an O vacancy near the interface of orthorhombic Hf0.5Zr0.5O2(100) on amorphous Al2O3, 0.1 Å into the amorphous Al2O3 from interface 2, at a site bonded to 2 Al + 1 Hf + 1 Zr by DFT-HSE06 (remark: one site in one model; the glass itself may hold the carrier; this method missed its lab check; includes rebonding) -> vertical level above valence band of orthorhombic Hf0.5Zr0.5O2 (charge -1 to 0) 4.05 eV, relaxation energy after the vertical transition (charge -1 to 0) 0.94 eV, mass-weighted displacement ΔQ between the charge states (0/-1) 7.4 amu^½ Å